First-principles data

Formula, Symmetry, Case, Method, Remark, Theoretical electronic band gap [eV], expt.
Mo2ReSnS8, Amm2, -, HSEsol, -, 0.00, -
Pb5ZnSe6, C2/m, +3% uniaxial strain along [001], HSE06, -, 1.02, -
orthorhombic Ti6W5Al, "Immm, #71", "+3% strain along [100], no Poisson relaxation", PBEsol+DMFT, -, 0.00, -
trigonal In7GaSe4S4, "P3m1, #156", (0001) in-plane biaxial strain of +3%, B1WC, -, 0.82, -
monoclinic Ba4Ca2SnGeTe8, "C2/m, #12", shear strain of +3% between the [001] and [010] directions, PBEsol, -, 1.26, -
LaPt2Ga, P63/mmc, -, BLYP, -, 0.00, -
C4H9AsO4S, Pc, -, HSE03, -, 5.03, -
AsS, Cmc21, at 4.5 GPa, HSE12s, -, 0.00, "AsS (α-realgar, P21/c) at ambient pressure: band gap = 2.4 eV"
tetragonal V2MoNi, "P4/mmm, #123", -, HSE06, -, 0.00, -
triclinic C5H7N11O6, "P-1, #2", at p = 1 GPa, TM, -, 1.82, -
tetragonal Cd2HgZn2Te5, "I-4m2, #119", -, r2SCAN0, -, 2.33, -
orthorhombic ScNaSnS4, "Imma, #74", at the lattice parameters of ScAgSnS4, r2SCAN, -, 0.97, -
tetragonal Cs2PdHgBr6, "I4/mmm, #139", "-3% strain along [100], no Poisson relaxation", r2SCAN, -, 0.97, -
rhombohedral Na4CsH5, "R-3m, #166", -, DD-r2SCANH, -, 4.32, -
monoclinic TiTa2VS8, "P2/m, #10", at the lattice parameters of HfTa2VS8, r2SCAN+rVV10, -, 0.00, -
cubic LiNbFeSn, "F-43m, #216", (001) in-plane biaxial strain of +1%, r2SCANh, -, 1.29, -
PbGe2Cl6, C2/m, -1% uniaxial strain along [100], PBE0, -, 4.39, -
Si3Ge6C, R3m, +2% uniaxial strain along [0001], BEEF-vdW, -, 0.00, -
Heusler DyPd2Pb, -, -, HSE06, -, 0.00, -
monoclinic LaYTa2O8, "P2, #3", -, SCAN+rVV10, -, 4.40, -
monoclinic In6BAsP2Sb4, "Cm, #8", -, PBEsol, -, 0.00, -
triclinic C7H9NO2S, "P1, #1", (100) in-plane biaxial strain of +0.75%, GLLB-SC, -, 6.09, -
cubic Ba2GaVO6, "Fm-3m, #225", at the lattice parameters of Ba2GaNbO6, HSE06, -, 2.80, -
AlB2-type TaB2, "P6/mmm, #191", -1% axial strain in the [0001] direction, HSE06, -, 0.00, "unstrained TaB2 (P6/mmm): band gap = 0 eV (metallic, no gap)"
monoclinic Fe2Pd2Ni5, "C2/m, #12", (010) in-plane biaxial strain of +3%, HSE06, -, 0.00, -
orthorhombic Al4CO4, "Cmc21, #36", (001) in-plane biaxial strain of +1%, GW (G0W0@PBEsol), -, 5.76, -
rhombohedral Sn5S2Se2Te, "R3m, #160", (10-10) in-plane biaxial strain of -0.8%, PBEsol, -, 0.00, -
ScB3N4, P-43m, -, r2SCAN, -, 3.35, -
tetragonal La4Ni6Pt2SiGe7, "I-42m, #121", -, AM05, -, 0.00, -
monoclinic Ba2Y2O5, "P21/c, #14", at the lattice parameters of Ba2Bi2O5, HSE06, "doubtful: a control may not isolate what it is meant to, or may not be quite as described", 4.51, -
trigonal BaMnO2, "P3121, #152", -, PBEsol, -, 0.00, -
TmMg3, Pm-3m, -, PBEsol, -, 0.00, -